First-principles data

Formula, System, Theory, Remark, Forward-barrier shift from zero-point motion with hydrogen [eV], Zero-point correction to the forward migration or reaction barrier for ²H [eV], ZPE correction to the reverse activation energy (H) [eV], ΔZPE of the reverse barrier with deuterium [eV], "Zero-point vibrational energy (ZPVE) correction to the energy of reaction, with H [eV]", "Reaction ZPE change, products minus reactants, with D [eV]"
ordinary near-interface O atom in the HfO2/Si(001) system, "0.0 Å into the Si from interface 1, the upper (001) face of Si against HfO2, total charge +1, reaction: H in a bond of the channel → H on the interface's O", DFT-r2SCAN, one path at one site in one model; an end point may not be fully relaxed; the products have a lower arrangement; only H's modes are counted; not checked against measurements, -0.103, -0.073, -0.186, -0.131, 0.083, 0.059
intact O site in the near-interface region of amorphous Al2O3 on SnO(001), "1.5 Å into the amorphous Al2O3 from interface 2, total charge +1, reaction: O-H → H on another O, sought towards the channel's middle", r2SCAN+rVV10, one path at one site in one model; only H's modes are counted; not checked against measurements, -0.123, -0.087, -0.112, -0.079, -0.011, -0.008
Si dangling bond (two Si and one O back bonds) near the interface of La-doped HfO2/SiO2/Si(001), "0.5 Å into the Si from interface 1, the upper (001) face of Si against SiO2, total charge 0, reaction: Si-H → bare Si + H in a nearby bond", DFT-r2SCAN, one path at one site in one model; only H's modes are counted; the same calculation in HSE06 missed its lab check, -0.056, -0.039, -0.054, -0.038, -0.001, -0.001
germanium dangling bond back-bonded to three germanium atoms near the interface of HfO2 with Ge(001), "0.6 Å into the Ge from interface 1, the upper (001) face of Ge against HfO2, total charge +1, reaction: Ge-H → bare Ge + H in a nearby bond", DFT-r2SCAN, "one path at one site in one model; a route with other bond changes is lower; an end point may not be fully relaxed; more than one step, with one saddle converged; the path dips below its start; only H's modes are counted; not checked against measurements", -0.085, -0.060, -0.065, -0.046, -0.021, -0.015
germanium dangling bond back-bonded to three germanium atoms near the interface of GeO2 with Ge(001), "1.5 Å into the Ge from interface 2, total charge 0, reaction: Ge• + H2O → Ge-OH + H", DFT-r2SCAN, "one path at one site in one model; the end is hardly a minimum; more than one step, with one saddle converged; only H's modes are counted; not checked against measurements", -0.288, -0.203, -0.013, -0.009, -0.274, -0.194
silicon dangling bond with back bonds to two oxygen atoms and one silicon atom near the interface of SiO2 with Si0.75Ge0.25(110) strained to match the silicon lattice, "1.4 Å into the amorphous SiO2 from interface 1, total charge 0, reaction: Si-F + H2O → Si-OH + HF", DFT-r2SCAN, "one path at one site in one model; an end point may not be fully relaxed; more than one step, with one saddle converged; the reactants have a lower arrangement; only H's modes are counted, with one too many at the saddle; not checked against measurements", -0.099, -0.070, -0.069, -0.049, -0.030, -0.022
silicon dangling bond back-bonded to three silicon atoms near the interface of Al2O3 with Si(001), "0.5 Å into the Si from interface 2, the lower (001) face of Si against Al2O3, total charge 0, reaction: Si-F + H2O → Si-OH + HF", DFT-r2SCAN, "one path at one site in one model; only H's modes are counted, with one too many at the saddle; not checked against measurements", -0.063, -0.045, -0.018, -0.013, -0.045, -0.032